1. amorphous SiO2 with 4.1 OH per nm², reaction O-H* + HfCpCl3 → O-HfCl3* + CpH (HfCpCl3 = trichloro(cyclopentadienyl)hafnium), 1.45 nm² cell: optB88-vdW//r2SCAN+rVV10 (remark: r2SCAN+rVV10 missed its lab check on barriers; one patch of a glass that a learned potential made; the adsorbed and transition states count from slightly different forms of the surface; the reference surface relaxed to a lower form; the slab has a lower form) ΔE‡ (from the adsorbed state) 1.04 eV